[DFT (LDA)] hexagonal NiCl₂ (space group P6₃mc, hexagonal), sheet, 1-layer: net moment = 0.67 μB/atom
[DFT-HSE06] 4H-Ge, W_Ge (site 2 of 2), 1 out of 32: calculated widest gap near the Fermi level = 0.438 eV, calculated gap between filled and empty levels = 0.438 eV, net spin moment of the cell = 2 μB, largest spin moment on one atom = 1.349 μB
[DFT-PBEsol] monoclinic ZnC₄H₂O₄ (space group C2/c, monoclinic), Si_C (next to 1 H), 1 out of 16: lattice constant a = 6.969 Å, lattice constant b = 6.555 Å, lattice constant c = 13.68 Å, mean distance from the doped site to its nearest neighbour = 1.482 Å, change in volume per atom = -0.797 %
[HISS] orthorhombic Ga₃Au₄La₂Si (space group C222, orthorhombic), Cu_Au (site 1 of 3), 1 out of 12: density of states within about 0.4 eV of the Fermi level = 0.383 states/eV per atom
[DFT-HSE06] rhombohedral LaMg₈Sb₆ (space group R3̄, rhombohedral): density of states within about 0.4 eV of the Fermi level = 0.196 states/eV per atom
[PET-OMat-S (machine-learned potential)] Cd2Zn6Se5STe2 (space group Cm): bulk modulus = 49 GPa
[DFT-PBEsol] monoclinic Cu₃Ni₂Pt (space group Cm, monoclinic): lowest optical phonon at the zone centre (negative if imaginary) = 105.6 cm⁻¹
[MS1] hexagonal AlGaTi₄N₂ (space group P6̄m2, hexagonal), neutral V_Ti (site 2 of 2), 32-atom supercell: density of states within about 0.4 eV of the Fermi level = 0.374 states/eV per atom
[DFT-PBEsol] rhombohedral ordered Sn₀.₁₈₇₅Ge₀.₄₃₇₅Si₀.₃₇₅ (space group R3m, rhombohedral), neutral Si_Ge (site 4 of 7), 48-atom supercell (remark: doubtful: it relaxed to a cell whose proportions differ from the given one's by over 8%): calculated gap between filled and empty levels = 0.000 eV
[SOGGA] hexagonal SnInSb (space group P6₃mc, hexagonal) (remark: doubtful: it includes the strain energy of another functional's geometry): energy of formation = -0.01 eV/atom
[HSE03+SOC] tetragonal In₂Ir (space group I4/mcm, tetragonal), (101) surface plane, 6.4 Å thick: calculated band gap = 0.00 eV
[DFT-r2SCAN] PdAu3Al (space group C2/m), neutral N interstitial, 30-atom cell: density of states within about 0.4 eV of the Fermi level = 0.277 states/eV per atom
[DFT-PBEsol] rhombohedral Re₃TaS₄Te₄ (space group R3m, rhombohedral), As_S (next to 3 Re), 1 out of 16: substitution energy = 1.17 eV
[WC] triclinic Al₂Ga₃InAs₆ (space group P1, triclinic), Sn_As (site 6 of 6), 1 out of 12 (remark: doubtful: it includes the strain energy of another functional's geometry): substitution energy = 1.93 eV
[DFT-r2SCAN] Sr3Ta2O8 (space group R-3m), neutral Sr vacancy (4-fold site), 52-atom cell, from the pure elements (remark: doubtful: the cell's symmetry or starting geometry may have kept it from a lower structure): defect formation energy = 9.84 eV
[r²SCAN+D3(BJ)] HfPtPd2 (space group I4/mmm), (100) surface, 7.9 Å film: density of states within about 0.2 eV of the Fermi level = 0.279 states/eV per atom
[r²SCAN+rVV10] rhombohedral Cr₂SrK₂O₈ (space group R3̄m, rhombohedral), neutral V_O (2-fold site), supercell size: 52 atoms, reference: pure elements (remark: doubtful: the cell's symmetry or starting geometry may have kept it from a lower structure): defect formation energy = 4.24 eV
[DFT-r2SCAN] rhombohedral Mo₃V₂ (space group R3̄m, rhombohedral), (101̄1) surface plane, 3.6 Å thick: surface energy = 3.17 J/m2
[DFT-PBEsol] orthorhombic AlYGeO₅ (space group Pbam, orthorhombic), Zn_Al, 1 out of 4: net spin moment of the cell = 1 μB, largest spin moment on one atom = 0.219 μB
[SevenNet-0 (machine-learned potential)] orthorhombic MoTa₅ (space group Cmmm, orthorhombic) (remark: without LO-TO splitting): top optical phonon = 139 cm-1
[PET-OMat-S (machine-learned potential)] tetragonal AlAg₂ (space group P4/nmm, tetragonal): volume = 17.2 Å³/atom
[DFT-PBEsol] tetragonal AlGaSrSe₄ (space group P4/nbm, tetragonal), (101) surface plane, 9.6 Å thick: ionization energy = 5.70 eV
[DFT-r2SCAN] trigonal NiCo₂Te₆ (space group P3̄1m, trigonal), sheet, 1-layer (remark: doubtful: it includes the strain energy of another functional's geometry): energy of formation = -0.12 eV/atom
[DFT-PBEsol] orthorhombic Fe₂ScCP (space group Cmcm, orthorhombic), neutral V_Fe, supercell size: 30 atoms, reference: pure elements: defect formation energy = 2.65 eV
[DFT-HSE06] tetragonal Al₂AuPtCa (space group P4/nmm, tetragonal), neutral Alᵢ, 30-atom supercell: density of states within about 0.4 eV of the Fermi level = 0.365 states/eV per atom
[DFT-HSE06] orthorhombic InAg₂Au₃ (space group Pmmn, orthorhombic): density of states within about 0.4 eV of the Fermi level = 0.225 states/eV per atom
[DFT-PBEsol] monoclinic Mn₄MgO₈ (space group C2, monoclinic): lattice constant a = 9.608 Å, lattice constant b = 5.516 Å, lattice constant c = 6.275 Å
[DFT (LDA)] Zr4S7Se (space group Cm) (remark: without LO-TO splitting): top optical phonon = 332 cm-1
[WC] tetragonal CoRuY₂Si₂ (space group P4̄m2, tetragonal), neutral V_Ru, 24-atom supercell: density of states within about 0.4 eV of the Fermi level = 0.664 states/eV per atom
[DFT-HSE06] La2Pd2Cu (space group Immm), (100) surface, 9.1 Å film: work function = 2.92 eV
[DFT-r2SCAN] orthorhombic Cu₂Pt₃Co (space group Pmm2, orthorhombic), neutral Co_Pt (next to 4 Co, 1 Cu and 7 Pt), supercell size: 36 atoms, reference: pure elements: defect formation energy = -0.01 eV
[vdW-DF2] Si2CSn (space group Fmm2), (100) surface, 5.5 Å film (remark: doubtful: it includes the strain energy of another functional's geometry): surface energy = 0.80 J/m2